Calculations on an H on metal at an O vacancy holding two H (charge 0) in non-crystalline InGaZnO4 with LAK on r2SCAN geometries (remark: such values missed their lab check, which had only other elements; a learned potential made the glass; some sites aren't minima in HSE06; some sites include a lasting rearrangement of the glass) yield a size of the quadrupole coupling C_Q of ²H (mean over the 6 sites where it's bonded to 1 In and 1 Zn) of 0.060 MHz and a size of the quadrupole coupling C_Q of ²H (mean over the 5 sites where it's bonded to 2 Zn) of 0.062 MHz.